DFT results

Task: estimate the HSE06 on r²SCAN geometries result for an O atom (bonded to 2 In and 2 Zn at 1.96 to 2.22 Å) in low-density a-InGaZnO4 model with ρ = 5.24 g·cm⁻³ (defect-free, quenched sample 3) (remark: such values missed their lab check; a learned potential made the glass).
Answer: C_Q(¹⁷O) 2.95 MHz

Task: estimate the HSE06 on r²SCAN geometries result for an O atom (bonded to 3 In and 1 Zn; 3.19 Å from the defect) at an O vacancy holding one H (charge +1; as H on metal; the missing O was bonded to 3 In and 1 Zn; nearest metals Zn at 1.6 Å, In at 2.1 Å, In at 2.6 Å, Zn at 3.0 Å and In at 3.0 Å) in amorphous In-Ga-Zn oxide (In:Ga:Zn = 5:1:3) (remark: such values missed their lab check; a learned potential made the glass).
Answer: C_Q(¹⁷O) 1.92 MHz

Q: What does r²SCAN give for an O atom (neighbours Ga at 1.90 Å (which has 4 O), Ga at 1.90 Å (5 O), Ga at 2.12 Å (5 O), Zn at 2.14 Å (4 O); 3.09 Å from the defect) at an O vacancy (charge +2; the missing O was bonded to 3 Ga and 1 Zn; nearest metals Ga at 2.1 Å, Ga at 2.3 Å, Ga at 2.8 Å, Zn at 2.9 Å and Ga at 3.1 Å) in amorphous Ga-Zn oxide (Ga:Zn = 5:1) (remark: such values missed their lab check; a learned potential made the glass; includes a lasting rearrangement of the glass)?
A: The C_Q(¹⁷O) is 3.65 MHz and the EFG tensor asymmetry is 0.55.

Q: What does r²SCAN give for an O atom (bonded to 3 In and 1 Zn; 3.23 Å from the defect) at an O vacancy holding two H (charge 0; as two H on metals; the missing O was bonded to 3 In and 1 Ga; nearest metals Ga at 1.8 Å, In at 2.3 Å, In at 2.7 Å, In at 2.7 Å and In at 3.4 Å) in a-In–Ga–Zn–O with cation ratio In:Ga:Zn = 3:1:1 (remark: such values missed their lab check; a learned potential made the glass)?
A: The C_Q(¹⁷O) is 2.57 MHz and the EFG tensor asymmetry is 0.75.

Q: What does r²SCAN with semicore states give for an O atom (bonded to 4 In at 2.10 to 2.20 Å) in a-In–Ga–Zn–O with cation ratio In:Ga:Zn = 10:1:1 (defect-free, quenched sample 1) (remark: such values missed their lab check; a learned potential made the glass)?
A: The C_Q(¹⁷O) is 2.51 MHz.

Q: What does LAK on r²SCAN geometries give for an O atom (bonded to 2 In and 2 Zn; to 1 In and 3 Zn without the defect; 3.62 Å from the defect) at interstitial H (charge +1; as a hydroxyl; nearest metals In at 2.3 Å, Zn at 2.5 Å, In at 2.6 Å, In at 2.6 Å and In at 2.9 Å) in amorphous In-Zn oxide (In:Zn = 1:1) (remark: such values missed their lab check; a learned potential made the glass)?
A: The C_Q(¹⁷O) is 2.91 MHz.

Task: estimate the r²SCAN result for an O atom (bonded to 1 In and 3 Ga; 2.74 Å from the defect) at interstitial H (charge -1; as a hydroxyl; nearest metals Ga at 2.4 Å, Ga at 2.4 Å, Ga at 2.6 Å, In at 2.9 Å and In at 3.1 Å) in amorphous In-Ga-O with In:Ga = 1:1 (remark: such values missed their lab check; a learned potential made the glass; it may ionize in a larger cell; metals trap two of the electrons, and in HSE06 such forms are almost never as stable as charge +1; includes a lasting rearrangement of the glass).
Answer: C_Q(¹⁷O) -3.35 MHz and EFG tensor asymmetry 0.57

Q: What does r²SCAN give for an O atom (bonded to 2 In and 1 Ga at 1.85 to 2.18 Å) in a-In–Ga–Zn–O with cation ratio In:Ga:Zn = 3:2:1 (defect-free, quenched sample 2) (remark: such values missed their lab check; a learned potential made the glass)?
A: The C_Q(¹⁷O) is 5.45 MHz and the EFG tensor asymmetry is 0.19.

Task: estimate the r²SCAN result for an O atom (bonded to 1 In and 2 Ga at 1.82 to 2.20 Å) in a-In–Ga–Zn–O with cation ratio In:Ga:Zn = 3:1:2 (defect-free, quenched sample 7) (remark: such values missed their lab check; a learned potential made the glass).
Answer: C_Q(¹⁷O) 4.95 MHz and EFG tensor asymmetry 0.81

Task: estimate the r²SCAN with semicore states result for an O atom (bonded to 1 In and 3 Zn at 2.00 to 2.15 Å) in a-In–Ga–Zn–O with cation ratio In:Ga:Zn = 1:1:4 (defect-free, quenched sample 2) (remark: such values missed their lab check; a learned potential made the glass; the sign means little, as η is near 1).
Answer: C_Q(¹⁷O) 2.21 MHz

Q: What does HSE06 on r²SCAN geometries give for an O atom (bonded to 2 In and 2 Zn; 2.68 Å from the defect) at an O vacancy (charge +2; the missing O was bonded to 2 In and 1 Ga; nearest metals In at 2.3 Å, In at 2.3 Å, Ga at 2.4 Å, Zn at 2.6 Å and Zn at 3.4 Å) in amorphous In-Ga-Zn oxide (In:Ga:Zn = 4:2:3) (remark: such values missed their lab check; a learned potential made the glass; the sign means little, as η is near 1)?
A: The C_Q(¹⁷O) is -3.04 MHz.

Q: What does r²SCAN give for an O atom (bonded to 4 In; 2.75 Å from the defect) at an O vacancy (charge +2; the missing O was bonded to 4 In; nearest metals In at 2.4 Å, In at 2.5 Å, In at 2.6 Å, In at 3.1 Å and In at 3.2 Å) in amorphous In-Ga oxide (In:Ga = 3:1) (remark: such values missed their lab check; a learned potential made the glass; includes a lasting rearrangement of the glass)?
A: The C_Q(¹⁷O) is 3.46 MHz and the EFG tensor asymmetry is 0.53.

Task: estimate the HSE06 on r²SCAN geometries result for an O atom (bonded to 4 In; 2.78 Å from the defect) at interstitial H (charge -1; as H on metal; nearest metals In at 1.8 Å, In at 2.2 Å, In at 2.8 Å, In at 3.4 Å and In at 3.5 Å) in In2O3 (amorphous) (remark: such values missed their lab check; a learned potential made the glass; usually not the lowest form at this charge).
Answer: C_Q(¹⁷O) -2.16 MHz

Q: What does r²SCAN give for an O atom (bonded to 2 In and 1 Ga; 3.62 Å from the defect) at an O vacancy (charge +2; the missing O was bonded to 1 In, 1 Ga and 1 Zn; nearest metals In at 2.8 Å, Zn at 2.9 Å, Ga at 3.1 Å, In at 3.3 Å and Ga at 3.5 Å) in amorphous In-Ga-Zn oxide (In:Ga:Zn = 2:3:1) (remark: such values missed their lab check; a learned potential made the glass; includes a lasting rearrangement of the glass)?
A: The C_Q(¹⁷O) is 5.16 MHz and the EFG tensor asymmetry is 0.50.

Task: estimate the r²SCAN result for an O atom (bonded to 2 In and 2 Zn; to 3 In and 1 Zn without the defect; 3.31 Å from the defect) at an O vacancy holding one H (charge +1; as H on metal; the missing O was bonded to 4 In and 1 Zn; nearest metals Zn at 1.9 Å, In at 2.4 Å, In at 2.6 Å, In at 2.8 Å and In at 2.8 Å) in amorphous In-Zn-O with In:Zn = 5:1 (remark: such values missed their lab check; a learned potential made the glass).
Answer: C_Q(¹⁷O) -2.05 MHz and EFG tensor asymmetry 0.68

Q: What does HSE06 on r²SCAN geometries give for an O atom (bonded to 2 Ga and 1 Zn; 3.29 Å from the defect) at interstitial H (charge -1; as a hydroxyl; nearest metals Ga at 2.4 Å, Zn at 2.6 Å, In at 2.8 Å, In at 2.9 Å and Ga at 3.2 Å) in a-In–Ga–Zn–O with cation ratio In:Ga:Zn = 1:4:1 (remark: such values missed their lab check; a learned potential made the glass; metals trap two of the electrons, and in HSE06 such forms are almost never as stable as charge +1)?
A: The C_Q(¹⁷O) is 4.87 MHz.

Task: estimate the r²SCAN result for an O atom (bonded to 1 In and 3 Zn; 3.36 Å from the defect) at an O vacancy (charge 0; the missing O was bonded to 1 In and 3 Zn; nearest metals Zn at 1.8 Å, Zn at 1.8 Å, Zn at 1.8 Å, In at 2.2 Å and Zn at 3.1 Å) in amorphous In-Zn-O with In:Zn = 1:3 (remark: such values missed their lab check; a learned potential made the glass; includes a lasting rearrangement of the glass; the sign means little, as η is near 1).
Answer: C_Q(¹⁷O) 1.61 MHz and EFG tensor asymmetry 0.94

Q: What does LAK on r²SCAN geometries give for an O atom (bonded to 3 In and 1 Zn; 3.23 Å from the defect) at interstitial H (charge -1; as a hydroxyl; nearest metals In at 2.6 Å, In at 2.6 Å, Zn at 2.7 Å, Zn at 2.8 Å and Zn at 3.0 Å) in a-In–Ga–Zn–O with cation ratio In:Ga:Zn = 2:1:2 (remark: such values missed their lab check; a learned potential made the glass; it may ionize in a larger cell; metals trap two of the electrons, and in HSE06 such forms are almost never as stable as charge +1; includes a lasting rearrangement of the glass)?
A: The C_Q(¹⁷O) is 3.29 MHz.

Task: estimate the r²SCAN result for an O atom (bonded to 2 Ga and 1 Zn at 1.84 to 1.95 Å) in amorphous In-Ga-Zn oxide (In:Ga:Zn = 1:1:2) (defect-free, quenched sample 5) (remark: such values missed their lab check; a learned potential made the glass).
Answer: C_Q(¹⁷O) 5.14 MHz and EFG tensor asymmetry 0.08

Task: estimate the r²SCAN result for an O atom (bonded to 1 In and 3 Zn at 1.89 to 2.23 Å) in amorphous In-Ga-Zn oxide (In:Ga:Zn = 2:1:3) (defect-free, quenched sample 1) (remark: such values missed their lab check; a learned potential made the glass).
Answer: C_Q(¹⁷O) -2.70 MHz and EFG tensor asymmetry 0.68

Q: What does r²SCAN give for an O atom (bonded to 2 In and 1 Ga; 2.87 Å from the defect) at interstitial H (charge -1; as H on metal; nearest metals In at 1.8 Å, Ga at 1.9 Å, Ga at 3.2 Å, In at 3.3 Å and Ga at 3.7 Å) in amorphous In-Ga-O with In:Ga = 1:2 (remark: such values missed their lab check; a learned potential made the glass; usually not the lowest form at this charge)?
A: The C_Q(¹⁷O) is 5.18 MHz and the EFG tensor asymmetry is 0.87.

Q: What does LAK on r²SCAN geometries give for an O atom (bonded to 4 Zn at 1.95 to 2.09 Å) in amorphous Ga-Zn-O with Ga:Zn = 1:2 (defect-free, quenched sample 2) (remark: such values missed their lab check; a learned potential made the glass)?
A: The C_Q(¹⁷O) is -1.84 MHz.

Task: estimate the LAK on r²SCAN geometries result for an O atom (bonded to 1 Ga and 3 Zn; 2.73 Å from the defect) at an O vacancy holding one H (charge -1; as H on metal; the missing O was bonded to 1 In, 2 Ga and 1 Zn; nearest metals Ga at 1.7 Å, Ga at 1.7 Å, Zn at 1.9 Å, In at 2.6 Å and Ga at 3.2 Å) in a-In–Ga–Zn–O with cation ratio In:Ga:Zn = 1:3:6 (remark: such values missed their lab check; a learned potential made the glass; metals trap two of the electrons, and in HSE06 such forms are almost never as stable as charge +1).
Answer: C_Q(¹⁷O) -2.72 MHz

Task: estimate the LAK on r²SCAN geometries result for an O atom (bonded to 3 Ga; 2.74 Å from the defect) at interstitial H (charge +1; as a hydroxyl; nearest metals Ga at 2.4 Å, Ga at 2.6 Å, Ga at 2.6 Å, Ga at 3.1 Å and Ga at 3.4 Å) in amorphous Ga2O3 (remark: such values missed their lab check; a learned potential made the glass; includes a lasting rearrangement of the glass).
Answer: C_Q(¹⁷O) 4.50 MHz

Q: What does HSE06 on r²SCAN geometries give for an O atom (bonded to 2 In and 1 Ga; to 2 In and 1 Zn without the defect; 2.33 Å from the defect) at an O vacancy (charge +2; the missing O was bonded to 1 In and 2 Ga; nearest metals In at 2.1 Å, Ga at 2.6 Å, Ga at 2.7 Å, Zn at 3.2 Å and In at 3.3 Å) in a-In–Ga–Zn–O with cation ratio In:Ga:Zn = 2:1:1 (remark: such values missed their lab check; a learned potential made the glass)?
A: The C_Q(¹⁷O) is 6.77 MHz.